Computed values

DFT-PBEsol gives a (110)-oriented BeAlB surface (F-43m) (film 8.7 angstroms in thickness) a specific surface energy of 1.96 J/m².
DFT-r2SCAN gives Si substituting for As in ThCr2Si2-type BaRh2As2 (I4/mmm) (1 in 10) a cell length a of 4.056 Å, a length of lattice vector c of 12.99 Å, an avg. dopant–NN distance (4 neighbors) of 2.353 Å and a volume change per atom of -0.195 %.
PBE+D3(BJ) gives a 2D form of Cd2PCl (P3m1) (N = 3 layers) an energy of cleavage of 0.33 J/m².
HSE06@PBE gives InGaPAs (P3m1) a calculated band gap of 0.74 eV.
DFT-PBE gives a (100)-oriented SnSi surface (Pmma) (8.5-Å-thick slab passivated with hydrogen) a density of electronic states g(E) within roughly 0.2 eV on either side of the Fermi level of 0.044 states/eV per atom.
DFT-r2SCAN gives the point defect Vac_Cd^{0} (site 2 of 2) in Cd2HgZn2S5 (R3m) (relative to the pure elements, supercell of 30 atoms) a formation enthalpy of 3.98 eV.
SevenNet-l3i5 (machine-learned potential) gives Ta3NbO10 (Cm) a ΔH_mix relative to Ta2O5 (Cmmm) and Nb2O5 (Cmmm) of -0.619 meV/atom.
DFT-PBEsol gives ScCdAlO4 (R3m) a cell length a of 3.280 Å and a length of lattice vector c of 26.49 Å.
DFT (LDA) gives the point defect W_Ti in C54-TiSi2 (1 out of 12) (remark: doubtful: it includes the strain energy of another functional's geometry) a substitutional energy of 0.60 eV.
PET-OMat-S (machine-learned potential) gives the point defect Vac_N^{0} in In2PN (P-4m2) (relative to the pure elements, supercell of 32 atoms) a formation enthalpy of 0.53 eV.
DFT-r2SCAN gives PtNiSi2 (Pmc21) a density of electronic states g(E) within roughly 0.2 eV on either side of the Fermi level of 0.220 states/eV per atom.
DFT-r2SCAN predicts that Ta3Nb3C4N2 (Pm) has an average distance from N to its 5 nearest neighbors of 2.162 Å and an average distance from C to its 5 nearest neighbors of 2.184 Å.